Calculated properties

Within r2SCAN+rVV10, KBaNb2Se6 (space group Cm) is found to have a ρ_calc of 5.22 g/cc, a cohesive energy per atom of 4.63 eV per atom and a density of states at the Fermi level of 0.106 per eV per atom.
Within r2SCAN+rVV10, triclinic RbTlAg2I6 (space group P1, triclinic) is found to have a ρ_calc of 5.25 g/cc, an E_compound − E_competing phases of 57 meV/atom and a cohesive energy per atom of 2.39 eV per atom.
Within GGA-PBE, orthorhombic KF·2H2O (space group Pmc2_1, orthorhombic) is found to have a ρ_calc of 1.61 g/cc, an E_compound − E_competing phases of 1 meV/atom and a cohesive energy per atom of 3.63 eV per atom. Experiment gives it a density of 1.671 g/cm³ (orthorhombic).
rhombohedral La2BiSb (space group R-3m, rhombohedral) was studied in r2SCAN+rVV10, where its ρ_calc equals 7.10 g/cc, its E_compound − E_competing phases equals 0 meV/atom, its cohesive energy per atom equals 4.86 eV per atom and its density of states at the Fermi level equals 0.08 per eV per atom.
Within r2SCAN+rVV10, NaVF3 (space group Fddd) is found to have a ρ_calc of 3.38 g/cc and a cohesive energy per atom of 4.74 eV per atom.
monoclinic MnVO3(SO4) (space group P2_1, monoclinic) was studied in r2SCAN+rVV10, where its ρ_calc equals 3.33 g/cc, its E_compound − E_competing phases equals 32 meV/atom and its cohesive energy per atom equals 5.11 eV per atom.
orthorhombic Ta2VGeC (space group Cmcm, orthorhombic) was studied in r²SCAN, where its ρ_calc equals 11.98 g/cc, its cohesive energy per atom equals 6.98 eV per atom and its density of states at the Fermi level equals 0.507 per eV per atom.
Within GGA-PBE, orthorhombic Mn(OH)2 (manganese hydroxide) (space group P2_12_12_1, orthorhombic) is found to have a ρ_calc of 2.58 g/cc and a cohesive energy per atom of 4.08 eV per atom. Experiment gives Mn(OH)2 (trigonal, P-3m1) a density of 3258 kg/m³ (286 K).
λ-lanthanum borate was studied in GGA-PBE, where its ρ_calc equals 5.19 g/cc, its E_compound − E_competing phases equals -74 meV/atom and its cohesive energy per atom equals 7.06 eV per atom. When LaBO3 (high-temperature monoclinic, P21/m) is measured, the density is 5.12 g/cm³ (X-ray density).
Within GGA-PBE, LaCrO4 (space group I41/amd) is found to have a ρ_calc of 4.61 g/cc, an E_compound − E_competing phases of -39 meV/atom, a cohesive energy per atom of 6.12 eV per atom and a density of states at the Fermi level of 0.84 per eV per atom.
Within rev-vdW-DF2, BiInTe3 (space group P3m1) is found to have a ρ_calc of 6.42 g/cc.
monoclinic TlCuCoS2 (space group Cc, monoclinic) was studied in r²SCAN, where its ρ_calc equals 6.26 g/cc, its E_compound − E_competing phases equals 62 meV/atom and its cohesive energy per atom equals 3.68 eV per atom.
Within r2SCAN+rVV10, monoclinic Gd2OCl4 (space group P2_1/m, monoclinic) is found to have a ρ_calc of 5.28 g/cc, an E_compound − E_competing phases of 51 meV/atom and a cohesive energy per atom of 5.35 eV per atom.
rhombohedral ZrNi3Au2 (space group R3m, rhombohedral) was studied in r²SCAN, where its ρ_calc equals 12.77 g/cc, its cohesive energy per atom equals 4.77 eV per atom and its density of states at the Fermi level equals 0.43 per eV per atom.
Within r²SCAN, hexagonal TiTaVB6 (space group P-6m2, hexagonal) is found to have a ρ_calc of 7.49 g/cc, an E_compound − E_competing phases of 15 meV/atom, a cohesive energy per atom of 6.91 eV per atom and a density of states at the Fermi level of 0.31 per eV per atom.
monoclinic Zn2(NH2)N (space group C2, monoclinic) was studied in r²SCAN, where its ρ_calc equals 4.14 g/cc.
Within r2SCAN+rVV10, orthorhombic Co2Se2ICl (space group Pmm2, orthorhombic) is found to have a ρ_calc of 5.66 g/cc, an E_compound − E_competing phases of 103 meV/atom, a cohesive energy per atom of 3.43 eV per atom and a density of states at the Fermi level of 0.19 per eV per atom.
Within r²SCAN, cubic CuFeCr4Se8 (space group F-43m, cubic) is found to have a ρ_calc of 5.58 g/cc, an E_compound − E_competing phases of -13 meV/atom and a cohesive energy per atom of 3.78 eV per atom.
HgFe2S4 (space group I-42m) was studied in r²SCAN, where its ρ_calc equals 4.73 g/cc, its E_compound − E_competing phases equals 50 meV/atom and its cohesive energy per atom equals 3.49 eV per atom.
Within r²SCAN, MnP-type RhSb is found to have a ρ_calc of 10.01 g/cc, an E_compound − E_competing phases of -69 meV/atom, a cohesive energy per atom of 4.52 eV per atom and a density of states at the Fermi level of 0.37 per eV per atom. In experiments on it, the density is 10.27 g/cm³ (X-ray).
Within GGA-PBE, K2TiSe3 (space group Cmc21) is found to have a ρ_calc of 3.23 g/cc and a cohesive energy per atom of 3.73 eV per atom.
KScSn2S6 (space group C2/m) was studied in r2SCAN+rVV10, where its ρ_calc equals 3.13 g/cc, its E_compound − E_competing phases equals 11 meV/atom and its cohesive energy per atom equals 4.18 eV per atom.
Within GGA-PBE, SrAl2S4 (space group I-4) is found to have a ρ_calc of 2.57 g/cc, an E_compound − E_competing phases of 54 meV/atom and a cohesive energy per atom of 4.38 eV per atom.
hexagonal CrBe2C2 (space group P6_3/mmc, hexagonal) was studied in r²SCAN, where its ρ_calc equals 4.23 g/cc, its cohesive energy per atom equals 5.32 eV per atom and its density of states at the Fermi level equals 0.18 per eV per atom.